Calculated properties

LaAlSi2 (P-3m1, no. 164), crystal structure from r2SCAN by r²SCAN with spin–orbit coupling + Boltzmann transport with a constant mean free path (remark: not checked against measurements) => transverse orbital magnetoresistance Δρ/ρ at Bλ = 100 T nm (averaged over three axes) 2.2 %, transverse orbital magnetoresistance Δρ/ρ at Bλ = 1000 T nm (averaged over three axes) 76 %, orbital magnetoresistance with field parallel to current (average of three axes, B times mean free path = 100 T nm) 1.8 %, orbital magnetoresistance with field parallel to current (average of three axes, B times mean free path = 1000 T nm) 31 %